Computed values

C14 V2Zr, (10-10) surface plane, 8.9 Å thick film by DFT-PBEsol → DOS near EF (about ±0.2 eV) 1.467 states/eV per atom